Formula  Symmetry  Case  Functional  Remark  Result  lab value
Hf2SnS5Te  P3m1  -  rev-vdW-DF2  -  DOS within ~0.4 eV of E_F 0.144 states/eV per atom  -
BaO6Br2  C2/c  neutral Br monovacancy (VBr), 36-atom host supercell  vdW-DF-cx  -  total magnetization of the cell 1 Bohr magnetons; maximum atom-resolved spin moment 0.389 Bohr magnetons  -
PtAu3  -  slab cut parallel to the (110) plane, ≈8-Å-thick layer, film plane {100} in the underlying cubic frame  MS-B86bl  -  work function Φ 5.2 eV  -
CaNi3Sb2  C2/m  (100) facet, t_film = 21.3 Å  HSE06  doubtful: it includes the strain energy of another functional's geometry  surface formation energy 1.0 J/m2  -
LaPdP  P63/mmc  (11-20) facet, t_film = 6.3 Å  SG4  -  DOS within ~0.2 eV of E_F 0.197 states/eV per atom  -
Ga2Al2TeSe5  P1  -  HSE06  -  average volume per atom 26 Å3/atom  -
TaWMo  I4mm  (110) facet, t_film = 13.5 Å  PBEsol  -  DOS within ~0.2 eV of E_F 0.624 states/eV per atom  -
Rh2Pt  P-3m1  (0001) facet, t_film = 13.2 Å  r2SCAN+SOC  -  work function Φ 5.2 eV  -
SrMg2Ag2Sn2  R-3m  (10-10) surface, 5.4 Å film  r2SCAN  -  work function Φ 3.3 eV  -
Ba2SrSb2  P-3m1  (10-10) facet, t_film = 9.9 Å  r2SCAN  -  work function Φ 3.3 eV  -
In8TeS2Se5  -  neutral Se-on-S antisite (SeS) (site 2 of 2) in a sheet, 32-atom host supercell  r2SCAN  doubtful  valence band maximum below the vacuum level 6.1 eV  -
ZrSn3Se8  P-1  Cl substitutional on Se (ClSe) (site 1 of 4), 1/16 substitution  r2SCAN+rVV10  -  substitutional energy -1.3 eV  -
CdHg3S2Se2  Amm2  -  PET-MAD-S 1.6 (machine-learned potential)  -  bulk modulus K 50 GPa  -
Ni5InTe  P4/mmm  -  r2SCAN  -  a 3.728 Å; lattice parameter c 7.035 Å  -
Zr3Hf2TiGeSi2  Amm2  -  r2SCAN  -  formation enthalpy -0.8 eV atom⁻¹  -
CuMnTe2  P-4m2  -  PBEsol  -  DOS within ~0.4 eV of E_F 0.411 states/eV per atom; electron spin polarization in an energy window around E_F 75.38 %; maximum atom-resolved spin moment 3.909 Bohr magnetons  -
Fe7GaAl4  P-3m1  -  PET-OMat-S (machine-learned potential)  -  bulk modulus K 119 GPa  -
rock-salt SrS  Fm-3m  neutral H interstitial, 32-atom cell  evGW0@r2SCAN  doubtful  calculated widest gap in the density of states around E_F 2.088 eV  undoped SrS (rock salt, Fm-3m): band gap = 4.3 eV (indirect)
W2SSe3  Pmm2  P substitutional on Se (PSe) (site 1 of 3), 1/12 substitution  LDA  doubtful: it includes the strain energy of another functional's geometry  substitutional energy 1.2 eV  -
Pd2SnP  Pnma  -  r2SCAN  -  DOS within ~0.4 eV of E_F 0.276 states/eV per atom  -
Ta4Ru3Al  P4/mmm  -  PET-OMAD-S (machine-learned potential)  without LO-TO splitting  maximum zone-center phonon frequency (no LO-TO splitting) 290 cm^-1  -
WIr2Rh  Amm2  neutral W monovacancy (VW) (site 2 of 2), 32-atom host supercell  r2SCAN  -  DOS within ~0.4 eV of E_F 0.564 states/eV per atom  -
cubic double perovskite Sr2AlNbO6  -  Ga substitutional on Nb (GaNb), 1/4 substitution  LDA  doubtful: the moment doesn't fit the electron count, so bands are partly filled on this k-mesh  total magnetization of the cell 1.203 Bohr magnetons; maximum atom-resolved spin moment 0.070 Bohr magnetons  -
NbMnRuAl  F-43m  -  r2SCAN  -  DOS within ~0.4 eV of E_F 0.696 states/eV per atom; electron spin polarization in an energy window around E_F -90.47 %; maximum atom-resolved spin moment 1.218 Bohr magnetons  -
Zr3NbSi4C8  Pm  P substitutional on C (PC) (site 1 of 8), 1/16 substitution  r2SCAN  -  a 5.738 Å; b-axis lattice constant 3.281 Å; lattice parameter c 11.20 Å; ⟨d_NN⟩ (dopant site, 4-fold coordination) 2.305 Å; volume change per atom 3.321 %  -
Cd2HgZnS4  I-42m  -  PBEsol  -  average volume per atom 23 Å3/atom  -
Sn5HgSe6  C2/m  neutral Sn monovacancy (VSn) (site 1 of 3), relative to the pure elements, supercell of 36 atoms  SevenNet-0 (machine-learned potential)  -  formation energy 0.4 eV  -
MoAs  P-6m2  (11-20) facet, t_film = 6.6 Å  r2SCAN  -  work function Φ 4.6 eV  -
Cd3Zn3Se5Te  Cm  neutral Te-on-Se antisite (TeSe) (site 2 of 5), relative to the pure elements, supercell of 36 atoms  HSE06  doubtful: it includes the strain energy of another functional's geometry  formation energy 0.7 eV  -
NiCu2Sn4  C2/m  (001) facet, t_film = 5.1 Å  LDA  doubtful  DOS within ~0.2 eV of E_F 0.362 states/eV per atom  -
Ir3CoSi2  Pmc21  (110) surface, 6.9 Å film  HSEsol  doubtful  work function Φ 5.1 eV  -
NbRu4CuAl4  Amm2  neutral Al-on-Ru antisite (AlRu) (next to 4 Al, 4 Nb and 6 Ru), relative to the pure elements, supercell of 40 atoms  r2SCAN+SOC  doubtful: it includes the strain energy of another functional's geometry  formation energy 1.3 eV  -